Computed values

[PBEsol+D3(BJ)] orthorhombic Cd2GeSe4 (Aem2) (remark: doubtful: it includes the strain energy of another functional's geometry): energy relative to the I-4 order = 59.39 meV/atom